Computed values

WC predicts that RbLiHgF6 (P312, No. 149) (remark: doubtful: a missing or small moment may come from starting with too little spin, or none) has a calculated electronic band gap of 0.00 eV.